Calculations on Ge3Si7 in R3m, no. 160 with MACE-MPA-0 (machine-learned potential) yield a lowest zone-centre optic mode frequency (negative when imaginary) of 59.63 cm^-1.
Calculations on Zn3SeTe2 in Immm, no. 71 with PET-OMat-S (machine-learned potential) yield a lowest zone-centre optic mode frequency (negative when imaginary) of -69.69 cm^-1.
Calculations on trigonal tellurium in P3_121, no. 152 ((0001) in-plane biaxial strain of -1%) with PBE+D4 yield a lowest zone-centre optic mode frequency (negative when imaginary) of 80.12 cm^-1.
Calculations on Sc2AlN3 in P-3m1, no. 164 with LDA yield a lowest zone-centre optic mode frequency (negative when imaginary) of 190.8 cm^-1.